{"compound": "β-Si3N4(0001) with 6.0 NH2 and 6.0 NH per nm²", "system": "band of the skeletal bend at CH bonded to two C and Hf (the lower in wavenumber of 2 such; 2 modes per cell) at the reacting site after the step N-H* + HfCp(NMe2)3 → N-Hf(C5H5)(NMe2)2* + HNMe2, 1.5 nm² cell", "method": "rev-vdW-DF2", "remark": "not checked against measurements; the product may have lower forms", "absolute IR intensity A per cell (E-field perpendicular to the surface) [km/mol]": 1.3}
{"compound": "Nb4N3", "space_group": "#139", "system": "Mo_i diffusion", "method": "r²SCAN", "remark": "not checked against measurements; a lower path may be missing", "migration energy for three-dimensional diffusion [eV]": 2.62, "dissolution energy of Mo at the rate-limiting saddle point (reference: bulk molybdenum) [eV]": 9.86}
{"compound": "surface-hydroxylated α-Al2O3(0001) with bridge-bonded OH at an areal density of 15.3 nm⁻²", "system": "band of the bend of OH bonded to two Al (mixed with the bend of OH bonded to two Al and Mo; the highest in wavenumber of 7 such; one mode per cell) at the reacting site before the step O-H* + (O)2MoF4* → (O)3MoF3* + HF (earlier: MoF6 binds at O-H and loses F as HF, then the grafted group loses F as HF to another O-H), 1.4 nm² cell", "method": "r2SCAN+rVV10", "remark": "such values missed their lab check in r2SCAN+rVV10", "harmonic frequency [1/cm]": 1055, "ω_harm (D in place of H) [1/cm]": 778}
{"compound": "zinc-blende indium(III) phosphide", "space_group": "#216", "system": "Si_In-Be_In, charge 0, Cs symmetry, local vibrational mode: the 4th highest of 12 found about its light atoms, shared by the defect's Be and Si", "method": "r²SCAN", "remark": "further local modes may be missing; the cell may be too small", "proportion of the vibrational mode's kinetic energy localised on the silicon of the defect": 0.51, "proportion of the vibrational mode's kinetic energy localised on the beryllium of the defect": 0.14, "fractional contribution to the mode kinetic energy from a P neighbour 2.33 Å away from the Si of the defect": 0.13, "kinetic energy fraction of the mode localized on the larger contributor of the 2 P neighbors at 2.32 Å from the defect Si": 0.07, "lower of the kinetic energy distribution (KED) fractions for the 2 phosphorus atoms 2.32 Å from the defect's silicon": 0.06, "fractional contribution to the mode kinetic energy from a P neighbour 2.34 Å away from the Si of the defect": 0.04}
{"compound": "H_i in amorphous SnO2", "system": "156-atom sample no. 5, Fermi level at the conduction band minimum, against ½H2", "method": "HSE06 (relaxed in HSE06)", "remark": "a learned potential made the glass; the activation energy is too high, to judge by measurements on In-Ga-Zn oxides", "E_form,min + E_mig (long-range), charge +1 [eV]": -0.50}
{"compound": "the reaction AlHCl* → AlH* + Cl* on Al-terminated D023-ZrAl3(110)", "method": "rev-vdW-DF2", "remark": "this method missed its lab check", "forward barrier E_a,fwd, referenced to the adsorbed reactant [eV]": 0.22}
{"compound": "the aqueous cleavage of the Si-O bond of SiF3-OHf(OH)3 (a cluster model of a silicate of Hf) by OH⁻", "system": "3 further explicit waters, etchant at 1 mol/L, associative path", "method": "PBE0-D3(BJ)/SMD//B3LYP-D4", "remark": "this method missed its lab check; the change with temperature is unreliable; the metal has fewer neighbors than in many solids, so may react far more easily than its film; the metal may hold too few waters; forms with a further bridge, which can be much lower, were left out", "log10 of the pseudo-first-order Eyring rate constant per bond in s⁻¹ at 80 °C and 1 mol/L etchant": 5.8}
{"compound": "Cl on O's site in amorphous In-Ga-Zn oxide (In:Ga:Zn = 2:3:1)", "system": "Fermi level at the conduction band minimum, against ½Cl2 and ½O2", "method": "HSE06 (relaxed in HSE06)", "remark": "a learned potential made the glass; not checked against measurements", "standard deviation of the site-dependent formation energy for the charge state q = +1 [eV]": 0.36}
{"compound": "α-cristobalite SiO2(101) with a single-silanol density of 4.9 nm⁻²", "system": "band of the O-H stretch of hydrogen-bonded OH bonded to Si (one mode per cell) at the reacting site after the step O-HfCl3* + tBuOH → O-HfCl2(OtBu)* + HCl (earlier: HfCl4 binds at O-H and loses Cl as HCl), 1.6 nm² cell", "method": "r2SCAN+rVV10", "remark": "such values missed their lab check in r2SCAN+rVV10; the product may have lower forms; rough for a hydrogen-bonded group", "anharmonic wavenumber estimated from a Morse potential [1/cm]": 3048}
{"compound": "the reaction HCOOH* → CHOH* + O* on Mo(110) precovered with 2.3 (EtCp) per nm²", "system": "1.75 nm² cell", "method": "r2SCAN+rVV10//rev-vdW-DF2", "remark": "the same calculation in rev-vdW-DF2 missed its lab check on clean surfaces' barriers; any barrier to entering the layer is left out", "E_TS − E(gas-phase reactant) [eV]": -1.00}
{"compound": "ruthenium (10-10) surface, bare before adsorption, with 6.5 × 10¹⁴ S atoms/cm² adsorbed", "system": "reaction H2S(g) → S(surface) + H2(g), 0.92 nm² cell", "method": "r2SCAN+rVV10", "remark": "this method missed its lab check; r2SCAN+rVV10's magnetism here may be an artefact", "average reaction energy from zero to this coverage [eV]": -2.72}
{"compound": "reaction AlH3(N(CH3)3)* → AlH3* + N(CH3)3* on Al-terminated Al3Ta(110) precovered with 5.7 I per nm²", "system": "1.4 nm² cell", "method": "rev-vdW-DF2", "remark": "this method missed its lab check on clean surfaces' barriers; the layer rearranges into a higher form than its reference, and a lower one may exist; an adsorbed state may be short-lived; the surface itself rearranges; only an estimate, as no saddle converged", "forward barrier E_a,fwd, referenced to the adsorbed reactant [eV]": 1.18}
{"compound": "near-interface V_O in a Hf0.5Zr0.5O2/SiO2/Si(001) heterostructure", "system": "0.1 Å into the amorphous Hf0.5Zr0.5O2 from interface 2, the first interface of SiO2 with Hf0.5Zr0.5O2", "method": "r²SCAN", "remark": "one site in one model; one charge is only metastable; the glass itself may hold the carrier; the same calculation in HSE06 missed its lab check", "Fermi energy relative to the Si VBM at which charge states 0 and -1 are equally stable [eV]": 0.93}
{"compound": "amorphous HfO2 surface at a coverage of 6.7 F atoms per nm²", "system": "Al atom (bonded to 3 Cl, and to F of the surface) of intact adsorbed AlCl3, coverage 0.84 per nm²", "method": "r2SCAN ΔSCF on r2SCAN+rVV10 geometries", "remark": "its lab check passed, but had no case like this; one small patch, and a learned potential made the glass; the surface is metastable, as it has a lower form; its calibration, in a metal, may not carry over", "Al 2p3/2 core-level binding energy (CLBE, from the surface's pre-adsorption vacuum level, aligned to one measured peak) [eV]": 81.79}
{"compound": "amorphous In-Ga mixed oxide with a molar In-to-Ga ratio of 1:5", "system": "O vacancy holding one H (charge 0; as H on metal; the missing O was bonded to 1 In and 2 Ga; nearest metals Ga at 1.8 Å, Ga at 2.2 Å, In at 2.2 Å, Ga at 2.9 Å and Ga at 3.3 Å)", "method": "HSE06 on r2SCAN geometries", "remark": "not checked against measurements; a learned potential made the glass; it may ionize in a larger cell; this form is never the stable one in HSE06", "standard deviation of the complete electron paramagnetic resonance line shape from hyperfine coupling to indium, gallium and hydrogen nuclei [mT]": 122.3, "rms EPR linewidth ΔB_rms (whole pattern, In, Ga and H hyperfine structure, top-contributing nucleus left out) [mT]": 20.7, "normalized participation ratio of the spin density (~180-atom cell)": 0.023}
{"compound": "ZrN(100) + 9.5 Cl/nm² (adsorbed on the bare surface)", "system": "reaction 1/2 Cl2(g) → Cl(surface), 0.84 nm² cell", "method": "r2SCAN+rVV10", "remark": "not checked against measurements", "average reaction energy from zero to this coverage [eV]": -2.95, "interval-averaged reaction energy (coverage from 7.2/nm² to the current coverage) [eV]": -2.54}